Computed values

According to HSE06 hybrid DFT, a substitutional tellurium impurity at the selenium site (Te_Se) (site 3 of 3) in monoclinic ordered SrS0.25Se0.75 in P2/c, #13 (sublattice concentration 1/12) has a calculated largest spacing between adjacent energy levels near the Fermi level of 3.034 eV and a calculated energy gap between occupied and unoccupied states of 3.034 eV.
According to r2SCAN meta-GGA, La2Cd2PSbO2 in P4mm has an a of 4.264 Å and a unit-cell edge length c of 9.471 Å.
At the r2SCAN meta-GGA level, a substitutional tantalum impurity at the titanium site (Ta_Ti) in Ti2InN MAX phase (sublattice concentration 1/16) shows a D(E) averaged from about 0.4 eV below to about 0.4 eV above E_F of 0.497 states/eV per atom.
At the HSE06 hybrid DFT level, a substitutional zirconium impurity at the hafnium site (Zr_Hf) in rhombohedral Sc4Hf3TaN8 in R-3m, #166 (sublattice concentration 1/6) shows a D(E) averaged from about 0.4 eV below to about 0.4 eV above E_F of 0.208 states/eV per atom.
According to HSE06 hybrid DFT, the (101) surface plane of tetragonal Sc2HfRu3 in P4/mmm, #123 (d_slab = 12.1 Å) has a D(E) averaged from about 0.2 eV below to about 0.2 eV above E_F of 0.387 states/eV per atom.
At the BEEF-vdW level, the (11-20) surface plane of trigonal LaAlSi2 in P-3m1, #164 (d_slab = 10.4 Å) shows a work function Φ of 3.80 eV.
At the DFT (PBEsol) level, the (110) surface of HfSnS3Se in Imm2 (15.6 Å film) shows a CBM depth below vacuum of 5.41 eV.
At the r2SCAN meta-GGA level, neutral hydrogen at an interstitial site (H_i) in orthorhombic Pb7Se4Te3 in Immm, #71 (28-atom supercell, elemental reference states) shows an E_f of 1.42 eV.
According to r2SCAN meta-GGA, the neutral sulfur vacancy (V_S) (next to 1 Pb and 5 Sn) in tetragonal PbSn4S5 in I4, #79 (30-atom supercell, elemental reference states) (remark: doubtful: the cells may differ in a second way, such as a distortion that only some of them made, so their differences needn't come from the stated change) has an E_f of 1.75 eV.
According to optB88-vdW, tetragonal BaZnS2 in P42/m, #84 has a compression modulus of 31 GPa.
According to PET-OMat-S (machine-learned potential), the (11-20) surface plane of hexagonal Nb2CuC in P63/mmc, #194 (d_slab = 4.7 Å) has a specific surface energy of 2.30 J/m^2.
At the r2SCAN meta-GGA level, a neutral N vacancy (site 3 of 5) in Ta3W2N5 in Amm2 (50-atom cell, from the pure elements) shows an E_f of 2.76 eV.
At the optB88-vdW level, Zr4IrPt in P4/mcc (remark: doubtful: it includes the strain energy of another functional's geometry) shows an E_f of -0.75 eV atom⁻¹.
At the r2SCAN meta-GGA level, the (111) surface plane of cubic TaH2 (tantalum dihydride) in Fm-3m, #225 (d_slab = 20.8 Å) shows a z_max − z_min of the slab's atomic positions of 19.74 Å and a minimum atomic pair distance r_min of 1.869 Å.
At the HSE12 level, the (11-20) surface plane of rhombohedral Al5P2As2Sb in R3m, #160 (d_slab = 4.0 Å) shows an ionization energy of 6.27 eV.
According to DFT-LDA, orthorhombic ZrHf2S in Cmcm, #63 has a calculated bandgap of 0.00 eV.
According to N12, the (110) surface plane of tetragonal Cs4TlCl5 in I4, #79 (d_slab = 15.1 Å) has an ionization energy of 4.86 eV.
According to MS2, a substitutional tantalum impurity at the zirconium site (Ta_Zr) (12-fold site) in tetragonal Zr5Te4 in I4/m, #87 (dopant: Ta, 10%) has a D(E) averaged from about 0.4 eV below to about 0.4 eV above E_F of 0.557 states/eV per atom.
According to rVV10, the neutral carbon vacancy (V_C) (3-fold site) in monoclinic CoC4N2H8O4 in C2/m, #12 (38-atom supercell, elemental reference states) has an E_f of 4.89 eV.
At the vdW-DF-cx level, trigonal La2Ir6Zn in P-3m1, #164 (remark: doubtful: it includes the strain energy of another functional's geometry) shows an E_f of -0.28 eV atom⁻¹.
According to HISS, the (110) surface of rutile MgF2 in P42/mnm (16.4 Å film) has a calculated bandgap of 9.45 eV. Experimentally, bulk MgF2 (P42/mnm) has a band gap of 12.0 eV.
At the r²SCAN+rVV10 level, a substitutional chlorine impurity at the sulfur site (Cl_S) in orthorhombic Ti7As2S2 in Imm2, #44 (sublattice concentration 1/6) shows a substitutional energy of 2.32 eV.
At the HISS level, the (110) surface plane of tetragonal ordered Hf0.4Zr0.6N in I4/mmm, #139 (d_slab = 9.1 Å) shows a calculated bandgap of 0.00 eV.
At the DFT (PBEsol) level, the (010) surface plane of monoclinic KCN (potassium cyanide) in Cc, #9 (d_slab = 6.5 Å) shows a nearest-neighbor distance averaged over all atoms of 1.700 Å, a z_max − z_min of the slab's atomic positions of 4.743 Å and a minimum atomic pair distance r_min of 1.175 Å.
At the HSE03 level, monoclinic Zr8N2O3 in C2/m, #12 shows a D(E) averaged from about 0.4 eV below to about 0.4 eV above E_F of 0.329 states/eV per atom.
According to r2SCAN meta-GGA, a neutral S vacancy (site 3 of 3) in Ni2GaS3 in Cc (36-atom cell) has an average outward displacement of the defect's nearest neighbors of -0.602 Å and a maximum host-atom displacement of 0.664 Å.
According to WC, the (001) surface plane of triclinic KBr3 (potassium tribromide) in P-1, #2 (d_slab = 21.0 Å) has an ionization energy of 5.95 eV.
According to PET-OMat-S (machine-learned potential), rhombohedral Ta7Ir6 in R-3m, #166 has a compression modulus of 261 GPa.
According to DFT-LDA, the (110) surface plane of tetragonal SnTe3 in P4/mmm, #123 (d_slab = 15.7 Å) (remark: doubtful) has a specific surface energy of 0.26 J/m^2.
According to DFT (PBEsol), BaYPt2 in P4/mmm has a D(E) averaged from about 0.2 eV below to about 0.2 eV above E_F of 0.439 states/eV per atom, a Fermi velocity averaged over the Fermi surface of 5.933 10⁵ m/s, a Hill-averaged shear modulus G_H of 28.53 GPa, an aggregate Young's modulus Y (VRH) of 76.19 GPa, a stiffness matrix element C11 of 116.9 GPa and a stiffness matrix element C12 of 57.44 GPa.
According to HSE06 hybrid DFT, the neutral sulfur vacancy (V_S) (site 3 of 4) in rhombohedral MgCd5S6 in R3, #146 (24-atom supercell, elemental reference states) (remark: doubtful: it includes the strain energy of another functional's geometry) has an E_f of 2.92 eV.
According to DFT-LDA, the (010) surface plane of orthorhombic Hf3Ti2C2N3 in Imm2, #44 (d_slab = 6.7 Å) has a work function Φ of 3.09 eV.